dried amorphous SiO2 surface exposing strained Si sites (free OH density 1.4 nm⁻²), reaction Ge2H6 → Ge2H5* + H* (with the H going to the surface's O, opening one of the surface's Si-O bonds), supercell area 1.45 nm², p_gas = 10 Pa by transition-state theory on ωB97M-V//r2SCAN+rVV10 (remark: r2SCAN+rVV10 missed its lab check on sticking probabilities; one patch of a glass that a learned potential made; the slab has a lower form) => log10 of the net rate per site in s⁻¹, ignoring competing reactions (150 °C) -11.9, log10 of the net rate per site in s⁻¹, ignoring competing reactions (250 °C) -9.5, log10 of the net rate per site in s⁻¹, ignoring competing reactions (350 °C) -7.8, log10 of the net rate per site in s⁻¹, ignoring competing reactions (450 °C) -6.5